DFT results

formula; space group; case; theory; remark; result
the W vacancy on Si-terminated C11b WSi2(112); -; top atoms shifted to the lowest form found in the cut's own cell; r2SCAN meta-GGA; "not checked against measurements; its lowest form is Si vacancy plus W vacancy plus Si adatom; a lower path may exist; may depend on the cell's size; this form of the face wouldn't be stable in equilibrium; an unusually large prefactor, for which the harmonic approximation is untested"; Vineyard attempt frequency (across [11-1]) 3600 THz
a-InGaO (In:Ga = 1:2); -; "O atom (bonded to 1 In and 3 Ga; 3.18 Å from the defect) at interstitial H (charge -1; as H on metal; nearest metals In at 1.9 Å, In at 2.0 Å, Ga at 3.2 Å, Ga at 3.2 Å and In at 3.5 Å)"; HSE06 on r2SCAN geometries; "such values missed their lab check; a learned potential made the glass; usually not the lowest form at this charge; includes a lasting rearrangement of the glass"; quadrupole coupling C_Q of ¹⁷O 1.81 MHz
gallium antimonide; F-43m, cubic; in tension along [100], other stresses relaxed; r2SCAN meta-GGA; -; "transverse strain (perpendicular to the load and to [010], at 15% tensile strain) -3.2 %; transverse strain (perpendicular to the load and to [010], at 17.5% tensile strain) -3.5 %; transverse strain (perpendicular to the load and to [010], at 20% tensile strain) -3.8 %; transverse strain (perpendicular to the load and to [010], at 22.5% tensile strain) -4.3 %; transverse strain (perpendicular to the load and to [010], at 25% tensile strain) -4.8 %; transverse strain (perpendicular to the load and to [010], at 27.5% tensile strain) -5.2 %"
In-Ga-Zn oxide (amorphous, 3:2:1 metal atomic ratio); -; Ga atom (bonded to 5 O at 1.81 to 2.09 Å), defect-free, quenched sample 4; HSE06 on r2SCAN geometries; "such values missed their lab check; a learned potential made the glass"; quadrupole coupling C_Q of ⁷¹Ga -26.9 MHz
near-interface C_O with added H in a-SiO2/a-InGaZnO4 (model 2); -; 6.6 Å into the amorphous InGaZnO4 from interface 1; r2SCAN meta-GGA; "one site in one model; includes a wider rearrangement of the stack; an unsure charge correction; the passivant doesn't stay bonded at the defect; its depth differs with its charge; not checked against measurements"; passivation reaction energy (negative if exothermic) exchanging atoms with H2 molecules (Fermi level at mid-gap of amorphous InGaZnO4) -1.72 eV
amorphous Al2O3 with 7.2 OH groups/nm²; -; "C atom (in a molecule with no bond to the surface; bonded to H, N and 2 C; one of 2 alike) of intact adsorbed SiH3(NiPr2), coverage 0.90 per nm²"; PBEsol ΔSCF on r2SCAN+rVV10 geometries; "its lab check passed, but had no case like this; one small patch, and a learned potential made the glass; the surface is metastable, as it has a lower form"; core-level C 1s binding energy (from the vacuum level of the adsorbate-free surface, calibrated to one measured line) 290.90 eV
the first intermediate in the aqueous cleavage of the Si-N bond of Si(OH)3-NHSiH3 (a cluster model of silicon nitride) by HF2⁻; -; "4 further explicit waters, etchant at 1 mol/L, associative path; at this point: adduct"; B3LYP-D4/C-PCM; -; "Si-N distance (bond to the leaving group) 1.758 Å; Si-F distance (new bond) 1.763 Å; angle between the new bond and the bond to the leaving group 87 degrees"
regular Si-O bond near the interface of SiO2 on Si0.5Ge0.5(001) strained to Si; -; 0.8 Å into the amorphous SiO2 from interface 1, total charge 0, reaction: Si-O + HF → Si-F + H-O; r2SCAN+rVV10; "one path at one site in one model; an end point may not be fully relaxed; not checked against measurements"; "forward barrier 1.70 eV; reverse barrier 0.40 eV; reaction energy (final less initial state) 1.30 eV"
hydroxylated α-cristobalite SiO2(101) (single silanols, 4.9 OH/nm²); -; "band of the bend of OH bonded to Si (the lower in wavenumber of 2 such; one mode per cell) at the reacting site after the step O-H* + SiMe3(NEt2) → O-SiMe2(NEt2)* + CH4, 1.6 nm² cell"; GGA-PBEsol; "not checked against measurements; the product may have lower forms; rough, from few k-points"; infrared intensity (per cell, summed over both in-plane directions) 11 km/mol
In-Ga-Zn oxide (amorphous, 2:1:3 metal atomic ratio); -; "O atom (bonded to 1 In, 1 Ga and 1 Zn; 3.20 Å from the defect) at interstitial H (charge -1; as H on metal; nearest metals Ga at 1.6 Å, In at 1.9 Å, Zn at 2.7 Å, Zn at 3.0 Å and Ga at 3.2 Å)"; LAK on r2SCAN geometries; "such values missed their lab check; a learned potential made the glass; usually not the lowest form at this charge"; quadrupole coupling C_Q of ¹⁷O 4.28 MHz
heavily tellurium-doped AlSb (F-43m, 1.1×10²¹ dopant atoms/cm³ on 6.25% of the antimony sites); -; periodic array of neutral dopants, at the undoped r2SCAN+rVV10 lattice, no spin-orbit coupling; HSE06 on r2SCAN geometries; not checked against measurements; dopant scattering potential for electrons (rms matrix element times cell volume, between states 1.02 Å⁻¹ apart and 0.02 eV from the band edge) 53 eV Å³
bare CoSi2(111), ending in a Si-Co-Si trilayer; -; ordered monolayer of the amine C8H19N (R-NH2 → RNH2*, R = octyl), 3.28 molecules per nm², 2 per cell; r2SCAN+rVV10 on rev-vdW-DF2 geometries; "this kind of calculation missed its lab check; such changes were mostly too negative"; change in work function on coating -2.93 eV